Calculated properties

compound; symmetry; case; method; remark; result
La5Si2P2; Cmce; (100) surface, ending in P over 2 La; r2SCAN+rVV10; -; half the trace of the surface stress tensor (tensile positive) 0.6 N/m
Ge4Se3S; P-1, triclinic; V_Ge, Wyck. 2i, x/a = 0.24, y/b = 0.87, z/c = 0.38; r2SCAN+rVV10 with HSE06 band edges; -; "no. of unpaired e⁻ (charge 0) 0.00; no. of unpaired e⁻ (charge -1) 1; no. of unpaired e⁻ (charge -2) 0.00"
Ga2SrAs2; P2/m, monoclinic; (210) slab, outermost layer Ga, subsurface 2 Ga; r2SCAN; -; surface formation energy 0.48 J/m^2
Ba0.125Sr0.875Cu2O2; I41/amd, tetragonal; random alloy; HSE06; -; calculated E_gap 3.16 eV
Ba2HfO4; I4/mmm; Nb on Hf's site; r2SCAN with HSE06 band edges; -; "no. of unpaired e⁻ (charge +1) 0.00; no. of unpaired e⁻ (charge 0) 1; no. of unpaired e⁻ (charge -1) 2; no. of unpaired e⁻ (charge -2) 3"
Hf7ZrO16; P-1; (11-3) surface, ending in 4 O over 4 O and 4 O, from the bulk band edges; r2SCAN; -; CBM depth below vacuum 2.71 eV
antiperovskite Ca3GeN; -; (210) slab, outermost layer a half-occupied layer of Ca2N, subsurface CaGe; r2SCAN; -; vacuum work function 2.38 eV
InAgSbS4; Imma, orthorhombic; (103) slab, outermost layer 2 S (out of 3 S), subsurface S; r2SCAN; -; vacuum work function 5.65 eV
Y3LaO6; C2, monoclinic; (001) slab, outermost layer Y, subsurface O, from the bulk band edges; HSE06; -; CBM depth below vacuum -0.04 eV
Bi2AsS2; C2/m; Bi vacancy, site 4i at 0.27 0 0.83; r2SCAN+rVV10 with HSE06 band edges; further charges may be stable; "charge-state transition level (3−/+) referenced to the VBM 0.40 eV; charge-state transition level (3−/+) under the CBM 0.27 eV"
InSiO3; P-31m, trigonal; -; r2SCAN with HSE06 band edges; -; "p-type limit of EF − EV 1.35 eV; n-type pinning energy below the conduction band minimum -0.08 eV"
α-Ta2C; P-3m1, trigonal; dilute P solute; r2SCAN; it replaces C; "dissolution energy at saturation 2.37 eV; volume change 8.8 Å³ per solute atom"